DFT results

* Nb₃AlC (space group Pm3̄m): PET-OMat-S (machine-learned potential) formation energy from the elements -0.2 eV atom⁻¹
* Nb4N3 (space group R-3m): DFT-PBEsol V/N 12 Å³ per atom